the third transition state in the aqueous cleavage of the Si-O bond of SiF3-OSiH3 (a cluster model of SiO2) by H3PO4, 4 further explicit waters, etchant at 1 mol/L, associative path; at this point: H transfer
functional: ωB97M-V/SMD//B3LYP-D4
Si–O(leaving group) Wiberg bond index: 0.46
IAO partial charge of the central Si: 1.95 e
IAO charge on the leaving O: -0.90 e

amorphous InGaZnO_x (In/Ga/Zn molar ratio 1/4/1), O atom (bonded to 2 In and 2 Ga; 2.86 Å from the defect) at an O vacancy (charge +2; the missing O was bonded to 1 In, 1 Ga and 1 Zn; nearest metals Ga at 2.4 Å, Zn at 2.6 Å, In at 2.6 Å, Ga at 2.8 Å and Ga at 2.9 Å)
functional: HSE06 on r2SCAN geometries
remark: such values missed their lab check; a learned potential made the glass; the sign means little, as η is near 1
C_Q (e²qQ/h) of ¹⁷O: 2.17 MHz

alpha-bismuth telluride, Bi-site Nb (Nb$_{\mathrm{Bi}}$)
functional: HSE06 hybrid DFT
remark: a charge may not be stable; this method missed its lab check on levels
ZPL energy for electron capture by the +1 charge state: 0.47 eV
lattice relaxation energy for electron capture by the +1 charge state: 0.13 eV
⟨ħω⟩ (e⁻ capture, initial q = +1): 14 meV
lower bound on the Huang–Rhys factor S for electron capture in charge state +1: 8.9
classical nonradiative multiphonon (NMP) barrier for electron capture in charge state +1: 0.23 eV
luminescence peak if a centre of charge +1 captures an electron radiatively: 0.34 eV

baddeleyite (zirconium dioxide), complex of Zr-site Ga and Zr-site Ta (Ga$_{\mathrm{Zr}}$–Ta$_{\mathrm{Zr}}$), charge -1, spin 1/2, about C1 symmetry, nucleus: O with 1 Ta at 2.03 Å and 2 Zr at 2.09 to 2.12 Å, 2.03 Å from the atom with the most spin
functional: HSE06 hybrid DFT
¹⁷O HFC principal value A$_{ii}$ (lowest in magnitude): -4.28 MHz
¹⁷O principal hyperfine coupling constant (middle by magnitude): 7.47 MHz
largest-magnitude principal value of the ¹⁷O hyperfine tensor: 8.09 MHz
core-polarization contribution to the ¹⁷O isotropic hyperfine coupling constant: 1.04 MHz

sapphire (aluminum oxide), complex of O-site N and Al-site Si (N$_{\mathrm{O}}$–Si$_{\mathrm{Al}}$), charge +1, spin 1/2, about C1 symmetry, nucleus: O with 4 Al at 1.85 to 2.02 Å, 2.69 Å from the atom with the most spin
functional: DD-PBE0 on HSE06 geometries
a$_{iso}$(¹⁷O): -11.0 MHz
A$_{dip}$(¹⁷O) (A∥ = A$_{iso}$ + 2A_dip): -5.38 MHz
¹⁷O NQCC: 2.41 MHz
Voronoi atomic spin population ρ: 0.030 electrons

CH$_3$CH(CH$_3$)OH* → CH$_3$CH(CH$_2$)OH* + H* on Ir(111) with 2.5 Me-amd per nm², 1.61 nm² cell, Me-amd: N,N'-dimethylacetamidinate
functional: optB88-vdW//rev-vdW-DF2
remark: the same calculation in rev-vdW-DF2 missed its lab check on clean surfaces' barriers; any barrier to entering the layer is left out
E$_a$,app (from the gas-phase reactant): 0.22 eV

substitutional defect Si_Se in an unsupported 1T-ZrSe$_2$ sheet one monolayer thick
functional: r2SCAN+rVV10
remark: depends on the cell's size; a carrier spreads over the cell; a lower bound, as the guest's own compounds aren't counted; not checked against measurements
ΔE$_f$, neutral charge state, Zr-rich, Si supplied by diamond-cubic Si: 2.14 eV
ΔE$_f$, neutral charge state, Se-rich, Si supplied by diamond-cubic Si: 4.39 eV

monoclinic hafnia (P2$_1$/c, No. 14), complex of Hf-site Nb and Hf-site Y (Nb$_{\mathrm{Hf}}$–Y$_{\mathrm{Hf}}$), charge -1, spin 1/2, about C1 symmetry, nucleus: O with 1 Nb at 2.02 Å and 2 Hf at 2.07 to 2.12 Å, 2.02 Å from the atom with the most spin
functional: HSE06 hybrid DFT
remark: the sign means little, as η is near 1
¹⁷O NQCC: -1.59 MHz
EFG asymmetry parameter η: 0.96